Computed values

Task: estimate the r2SCAN+rVV10 result for Ru3Ge in #225.
Answer: magnetic moment 0.78 μB per atom

Task: estimate the DFT (PBEsol) result for AuSn in #123.
Answer: D(E) averaged from about 0.2 eV below to about 0.2 eV above E_F 0.430 states/eV per atom and Fermi-surface average of v_F 12.03 10⁵ m/s

Q: What does DFT (PBEsol) give for BaLaCuS2Se in #63?
A: The formation energy per atom is -1.71 eV atom⁻¹.

Q: What does DFT (PBEsol) give for Mn2PtPdNi2 in #123?
A: The second-order elastic constant C13 is 165.1 GPa, the second-order elastic constant C33 is 201.1 GPa, the second-order elastic constant C44 is 108.8 GPa, the maximum atom-resolved spin moment is 3.559 μB, the Voigt-Reuss-Hill Poisson ratio ν_VRH is 0.341 and the aggregate compressional wave velocity V_P is 4.869 km s⁻¹.

Task: estimate the r2SCAN meta-GGA result for tetragonal pentatungsten trisilicide (at a pressure of 3 GPa).
Answer: D(E) averaged from about 0.4 eV below to about 0.4 eV above E_F 0.523 states/eV per atom

Q: What does DFT-LDA give for TiCu5 in #216 (uniaxially strained by +1.5% along [110])?
A: The D(E) averaged from about 0.2 eV below to about 0.2 eV above E_F is 0.707 states/eV per atom.

Q: What does SG4 give for Nb3Ni4 in #139 (same cell size and shape as Nb3Pt4)?
A: The calculated band gap E_g is 0.00 eV.

Q: What does rev-vdW-DF2 give for zirconium triselenide in #11 (uniaxially strained by +1.6% along [001])?
A: The ΔE vs. the undeformed cell is 0.629 meV per atom and the stress along the uniaxial loading direction (positive for tension) is 0.574 GPa.

Task: estimate the PET-OMat-S (machine-learned potential) result for CdScPdNi in P-43m.
Answer: formation energy per atom -0.47 eV atom⁻¹

Task: estimate the DFT (PBEsol) result for LiBi in #194.
Answer: volume 22.5 Å^3/atom

Task: estimate the vdW-DF2 result for Sr3Sc2TiO9 in #164.
Answer: D(E) averaged from about 0.4 eV below to about 0.4 eV above E_F 0.702 states/eV per atom

Q: What does r2SCAN meta-GGA give for Cu3Au-type Ni3Sn (uniaxial [001] strain of +2.4%, laterally clamped)?
A: The Fermi-surface average of v_F is 1.498 10⁵ m/s, the ΔE vs. the undeformed cell is 5.472 meV per atom and the stress along the uniaxial loading direction (positive for tension) is 6.055 GPa.

Experimentally, unstrained WSe2 (2H, P63/mmc) has a band gap of 1.2 eV (bulk, indirect).
Task: estimate the r2SCAN meta-GGA result for 2H-tungsten(IV) selenide (+3.38% [1-100]/[11-20] shear strain).
Answer: calculated band gap E_g 1.13 eV

Q: What does DFT (PBEsol) give for MoFe3B4 in #6?
A: The magnetic moment is 0.56 μB per atom.

Q: What does vdW-DF2 give for Fr3RbCu4 in #47 (biaxial ε_∥ = +0.5%, (001) plane) (remark: doubtful: the gap is so narrow that the bands may be crossed or inverted)?
A: The calculated minimum direct energy gap is 0.149 eV.

Task: estimate the optB88-vdW result for caesium hexafluoroplatinate(IV) in #164.
Answer: volume 18.4 Å^3/atom